Calculated properties

wurtzite GaN (P63mc), Li on Ga's site next to O on N's site, charge +1, spin 1, about C1 symmetry, nucleus: Ga with 4 N at 1.93 to 1.95 Å, 1.95 Å from the atom with the most spin, the highest in isotropic coupling's size of 3 such by hybrid DFT (HSE06) (remark: the isotropic part lacks core polarization) => ⁶⁹Ga A-tensor eigenvalue of least magnitude -52.9 MHz, intermediate-magnitude principal value of the ⁶⁹Ga hyperfine tensor -56.8 MHz, principal value of A(⁶⁹Ga) with the greatest magnitude -57.8 MHz